Computed values

* α-cristobalite SiO2(101) with 2.4 OSiMe3 and 2.4 OH per nm², band of the bend of OH bonded to Si (mixed with the Si-O stretch of OH bonded to Si; motion of the slab's own bonds; one mode per cell) at the reacting site before the step O-H* + SiMe3(NMe2) → O-SiMe3* + HNMe2, 1.6 nm² cell: r2SCAN+rVV10 (remark: not checked against measurements; one of several forms of this termination; less sure, as it couples to atoms that were held) out-of-plane IR intensity per cell 97 km/mol
* aqueous cleavage of the Si-O bond of Si(OH)F2-OH by two HF, associative reaction path, 1 M etchant as a preformed complex, 3 added explicit waters: ωB97M-V/C-PCM//B3LYP-D4 (remark: this method missed its lab check) free energy of activation ΔG_act (25 °C, max. rise from reactants or any prior minimum) 51.8 kJ mol⁻¹, log10 of the per-bond transition state theory rate in s⁻¹ at 25 °C with 1 M preformed etchant complex 3.7
* c-In2O3, defect pair of Ga substituting for In and an In-site vacancy (Ga_In–V_In), at In sites with 6 O neighbors (average 2.18 Å) and 6 O neighbors (average 2.19 Å), spin moment 1 μB in the -2 charge state and 0 μB in the -3 charge state, with the -2 charge state in a metastable structure: HISS + one-dimensional multiphonon theory with HSE06 coupling (remark: one charge is never the lowest (negative U); the host also self-traps holes; from an extrapolated curve; such values missed their lab check badly, and real capture can be far faster) direct non-radiative multiphonon capture cross-section for holes at 300 K, defect initially in charge state -3 1.7e-15 cm²
* Al1 N1, Mn substituting for Al (Mn_Al), charge +1, spin 3/2, about Cs symmetry, nucleus: Al with 4 N at 1.87 to 1.94 Å, 3.13 Å from the atom with the most spin: hybrid DFT (HSE06) (remark: the isotropic part lacks core polarization) isotropic ²⁷Al HFCC 4.73 MHz, ²⁷Al dipolar hyperfine coupling b (A_∥ = a_iso + 2b) 0.82 MHz
* hafnon (HfSiO4), Pd substituting for Hf (Pd_Hf): hybrid DFT (HSE06) (remark: this charge state isn't settled) nearest-neighbour Pd–O distance, charge state -2 2.16 angstrom, Pd displacement from the ideal lattice site, charge state -2 0.02 angstrom, nearest-neighbour Pd–O distance, charge state -3 2.22 angstrom, Pd displacement from the ideal lattice site, charge state -3 0.01 angstrom
* Ga1 N1, defect pair of interstitial N and interstitial N (N_i–N_i), charge 0, C1 symmetry, local vibrational mode: the 7th highest of 7 found about its light atoms, mostly of atoms other than the defect's N and N, in a phonon gap: DFT (r2SCAN) (remark: its lab check passed, but had no case like this) harmonic vibrational wavenumber 368 cm-1, vibrational frequency in the harmonic approximation with both defect N atoms labeled as ¹⁵N rather than ¹⁴N 368 cm-1, ω_harm (¹⁴N → ¹⁵N at an N 1.36 Å from the defect N) 363 cm-1
* clean CoO(100) surface, top Co atom (originally bonded to 5 O) carrying 2 Cl and 2 CO (the surface has 2 H on its O atoms), in-plane supercell area: 1.42 nm2: r2SCAN+rVV10 (remark: a state is an ion pair, not a neutral adsorbed molecule; a state may be metastable; another spin state is close in energy; its electronic state is in doubt) atomic charge of Co from Bader analysis 0.93 e, combined Bader charge of the ligands -1.75 e, displacement of the Co atom away from the surface 2.62 angstrom, number of bonds still linking the Co atom to the surface 0
* monoclinic HfO2 (P21/c), W substituting for Hf (W_Hf): hybrid DFT (HSE06) (remark: a charge may not be stable; a further charge may be stable) q_min (lowest stable charge state) -4 e